Simulation summary

TASK on r²SCAN geometries run on Bi-substituted 4H-SiC (P63mc, dopant concentration 3.8×10²⁰ cm⁻³, 0.781% of C positions), neutral dopant in a periodic supercell, hexagonal site with 4 Si neighbors, undoped r2SCAN lattice parameters, 3m site symmetry, without SOC (remark: not checked against measurements; another form is close in energy, and other methods may prefer it; its carriers are neither clearly free nor bound) finished: computed mean energy of the majority-spin Bi p level in the gap relative to the VBM = 0.37 eV, computed bottom of the Bi p in-gap level in the majority-spin channel, referenced to the valence band maximum = 0.12 eV, computed E_top(Bi p, majority spin, in gap) − E_VBM = 0.65 eV, occupancy f of the majority-spin gap level with Bi p character = 100 %, fraction of the majority-spin Bi p in-gap state localized on Bi = 28 %